Within harmonic transition-state theory on RPBE//rev-vdW-DF2, loss of one H from SiH2OC(CF3)(CHC(CF3)(O))* to form SiHOC(CF3)(CHC(CF3)(O))* and H* on rhodium (100) (remark: the saddle is mainly another motion than the bond's breaking; further bonds break past the saddle) is found to have a log10 of the forward rate constant in s⁻¹ (200 °C) of 12.4, a log10 of the forward rate constant in s⁻¹ (300 °C) of 12.4, a log10 of the forward rate constant in s⁻¹ (400 °C) of 12.4 and a log10 of the backward rate constant in s⁻¹ (300 °C, per site at unit coverages) of 4.2. O transfer from IrO(chd)* to the Ir(111) surface, forming Ir(chd)* (chd: 1,3-cyclohexadiene) was studied in harmonic transition-state theory on rev-vdW-DF2 (remark: this method missed its lab check on barriers; an adsorbate's ring lies on the surface, and has nearly left its metal), where its log10 of the forward rate constant in s⁻¹ (200 °C) equals 9.4, its log10 of the forward rate constant in s⁻¹ (300 °C) equals 10.2 and its log10 of the forward rate constant in s⁻¹ (400 °C) equals 10.7. Within harmonic transition-state theory on r2SCAN+rVV10//rev-vdW-DF2, the reaction Ru(PhEt)(chd)* + O* → Ru(cyclo[CH2CHCHCHCHCH])(PhEt)* + OH* on Ru(10-15) precovered with 5.9 O per nm² (1.69 nm² cell, PhEt: ethylbenzene, chd: 1,3-cyclohexadiene) (remark: the same calculation in rev-vdW-DF2 missed its lab check on clean surfaces' barriers; a bond is so stretched that an adsorbate may be little more than its pieces; the layer rearranges into a higher form than its reference, and a lower one may exist; the barrier may be far too high, as the path may not begin at the reactant's lowest pose; the search may have missed a lower arrangement of the layer; a lower path, on which other bonds change too, may exist; only an estimate, as no saddle converged; may be too fast, as any rise to the separated fragments isn't counted) is found to have a log10 of the forward rate constant in s⁻¹ (200 °C, per site at unit coverages) of -0.8, a log10 of the forward rate constant in s⁻¹ (300 °C, per site at unit coverages) of 1.8 and a log10 of the forward rate constant in s⁻¹ (400 °C, per site at unit coverages) of 3.6. Within harmonic transition-state theory on r2SCAN+rVV10//rev-vdW-DF2, the surface step chd* → cyclo[CH2CHCHCHCHCH]* + H* on the Mo(110) surface carrying 5.3 preadsorbed Br per nm² (1.12 nm² cell, chd: 1,3-cyclohexadiene) (remark: the same calculation in rev-vdW-DF2 missed its lab check on clean surfaces' barriers; the layer rearranges into a higher form than its reference, and a lower one may exist; may be too fast, as any rise to the separated fragments isn't counted) is found to have a log10 of the forward rate constant in s⁻¹ (200 °C) of 11.6, a log10 of the forward rate constant in s⁻¹ (300 °C) of 11.9 and a log10 of the forward rate constant in s⁻¹ (400 °C) of 12.1.